DFT results

formula	functional	formation energy with respect to the atom in crystalline silicon [eV]	energy difference for the hop (final minus initial) [eV]
Si hopping along Si¹⁺-O-Si⁴⁺ at a Si(110)/SiO2 interface, model A (across 28: Si-O-Si 150°)	r2SCAN (CP2K, relaxed)	2.08	1.34